[PBEsol] CdPbSe2 (space group Pmc21, no. 26): low-frequency dielectric constant = 13.4
[r²SCAN+D3(BJ)] ordered LaInSe2.5S0.5 (space group Cm, no. 8): ΔE_f = -1.42 eV/atom
[HSE06] Hg2Pb5S6Se (space group Imm2, no. 44): mass per unit volume = 6.082 g/cm3, mean distance to the closest neighbouring atom = 2.760 Å, lattice parameter a = 4.422 Å, cell length b = 4.552 Å, c-axis lattice parameter = 46.34 Å, mean Pb-site bond distance (CN = 4) = 2.860 Å
[HSE06] ordered Mg0.25Cd0.25Zn0.5Te (space group R3m, no. 160): computed minimum direct band gap = 1.831 eV
[r²SCAN+D3(BJ)] ICl3 (space group P-1), at 4 GPa: lowest zone-center optical phonon frequency (negative if imaginary) = 63.59 1/cm
[HSE06] Ti5WN3 (space group P3m1, no. 156): density of states within about 0.2 eV of the Fermi energy = 0.445 states/eV per atom
[HSE06+BSE] AlYO3 (space group Imma, no. 74), -2% strain applied along the [100] axis: BSE refractive index at 589 nm = 2.065 [expt.: unstrained AlYO3 (Pnma): refractive index 1.938 (at 589 nm)]
[r2SCAN] ordered ZnS0.6Se0.4 (space group R-3m, no. 166): lowest zone-center optical phonon frequency (negative if imaginary) = -86.55 1/cm
[HSE06] Na2KPO4 (space group I-42m, no. 121): electron effective mass m* = 0.50 m_e
[MACE-MPA-0 (machine-learned potential)] Ga2ScZr6P3 (space group C2/m, no. 12): ΔE_f = -0.79 eV/atom
[HSE06] ordered In0.5Al0.5BP2 (space group Pmm2, no. 25), at a pressure of 2.5 GPa: computed band gap E_g = 0.98 eV
[PBEsol] HfZr3CN3 (space group I4mm, no. 107): atomic volume = 11.9 Å³/atom